| Formula | Symmetry | Functional | Result |
|---|---|---|---|
| NbPt9Ga2 | P4/mmm | r²SCAN | occupation n_4d per Nb atom 4.0; centre of gravity of the occupied Nb 4d states with respect to the Fermi energy -4.12 eV; occupation n_5d per Pt atom 8.9; centre of gravity of the occupied Pt 5d states with respect to the Fermi energy -3.70 eV; occupation n_4s per Ga atom 1.3; centre of gravity of the occupied Ga 4s states with respect to the Fermi energy -7.06 eV |
| Sc2AgZn3 | Pmm2 | r²SCAN | occupation n_3d per Sc atom 2.1; centre of gravity of the occupied Sc 3d states with respect to the Fermi energy -1.70 eV; occupation n_4d per Ag atom 9.8; centre of gravity of the occupied Ag 4d states with respect to the Fermi energy -5.32 eV; occupation n_3d per Zn atom 9.9; centre of gravity of the occupied Zn 3d states with respect to the Fermi energy -7.34 eV |
| K3InI4 | Cmmm | r2SCAN+rVV10 | occupation n_3p per K atom 6.0; VBM-referenced center of mass of the occupied K 3p partial DOS -13.30 eV; occupation n_5s per In atom 2.0; VBM-referenced center of mass of the occupied In 5s partial DOS -2.49 eV; occupation n_5p per In atom 1.0; occupation n_5p per I atom 5.6 |
| NiPd3Se4 | P42/m | r²SCAN | occupation n_3d per Ni atom 8.8; centre of gravity of the occupied Ni 3d states with respect to the Fermi energy -1.08 eV; occupation n_4d per Pd atom 9.0; centre of gravity of the occupied Pd 4d states with respect to the Fermi energy -2.49 eV; occupation n_4p per Se atom 4.4; centre of gravity of the occupied Se 4p states with respect to the Fermi energy -3.56 eV |